Computed values

(011̄2)-oriented rhombohedral Al₃NiZr₂ surface (R3̄m), NiAl termination above Zr / r²SCAN / electron work function: 4.41 eV
orthorhombic Be₂CdSe₃ (Fdd2), iron-for-cadmium substitution / r2SCAN with HSE06 band edges / zero-phonon line (ZPL) for hole capture at q = -1: 2.52 eV / relaxation energy for hole capture in charge state -1: 0.19 eV / ⟨ħω⟩ (h⁺ capture, initial q = -1): 53 meV / Huang–Rhys factor (lower bound) for hole capture in the -1 charge state: 3.6 / classical barrier height Eb for nonradiative h⁺ capture at q = -1: 7.23 eV / emission maximum assuming radiative hole capture by a center of charge -1: 2.33 eV
(110)-oriented orthorhombic Ga₂Ca₃As₄ surface (Pnnm), As termination above Ga, Ca and As, from the bulk band edges / HSE / electron affinity: 3.94 eV
(101)-oriented tetragonal InCu₂O₄ surface (I4₁/a), O termination above O and 3 Cu, from the bulk band edges / r²SCAN / electron affinity: 6.41 eV
eta2-CuAl (C2/m), dilute Te solute / r²SCAN (remark: it replaces Al) / ΔH_soln (at solute saturation): 2.60 eV / misfit volume ΔV: 12.0 Å³ per solute atom
omega-phase Ti, Sr at infinite dilution / r²SCAN (remark: it replaces Ti) / solution energy relative to the elemental solute: 3.30 eV / ΔH_soln (at solute saturation): 3.30 eV / misfit volume ΔV: 16.2 Å³ per solute atom
cubic perovskite SrSiO₃ / r²SCAN / first-neighbor distance r(Si–O): 1.83 Å / first-neighbor distance r(Sr–O): 2.59 Å
AgGaTeS (Cc), (010) surface, ending in GaS over Te, from the bulk band edges / r2SCAN+rVV10 / ionisation energy: 5.52 eV